Simulation summary

Q: What does PBEsol give for Ba₂Pd [Pnma] (crystal structure from r2SCAN, cell edges b, a, c in order of increasing length)?
A: The specific Sharvin conductance, (001) plane is 0.145 ×10¹⁵ S/m², the specific Sharvin conductance, (100) plane is 0.237 ×10¹⁵ S/m², the specific Sharvin conductance, (010) plane is 0.210 ×10¹⁵ S/m², the specific Sharvin conductance, (110) plane is 0.230 ×10¹⁵ S/m², the specific Sharvin conductance, (101) plane is 0.218 ×10¹⁵ S/m² and the specific Sharvin conductance, (011) plane is 0.198 ×10¹⁵ S/m².

Task: estimate the PBEsol result for A15 Nb₃In (r2SCAN-relaxed structure) (remark: the lattice has imaginary phonons at 295 K in one or more functionals).
Answer: specific Sharvin conductance, (001) plane 0.850 ×10¹⁵ S/m², specific Sharvin conductance, (110) plane 0.896 ×10¹⁵ S/m² and specific Sharvin conductance, (111) plane 0.915 ×10¹⁵ S/m²

Task: estimate the r²SCAN + spin-orbit coupling result for YPb3 [Pm-3m] (r2SCAN structure).
Answer: specific Sharvin conductance, (001) plane 0.572 ×10¹⁵ S/m², specific Sharvin conductance, (110) plane 0.561 ×10¹⁵ S/m² and specific Sharvin conductance, (111) plane 0.553 ×10¹⁵ S/m²

Q: What does LAK give for Ni₃N [P6₃22] (r2SCAN-relaxed structure)?
A: The specific Sharvin conductance, (0001) plane is 0.665 ×10¹⁵ S/m², the specific Sharvin conductance, (10-10) plane is 0.409 ×10¹⁵ S/m², the specific Sharvin conductance, (11-20) plane is 0.411 ×10¹⁵ S/m² and the specific Sharvin conductance, (10-11) plane is 0.546 ×10¹⁵ S/m².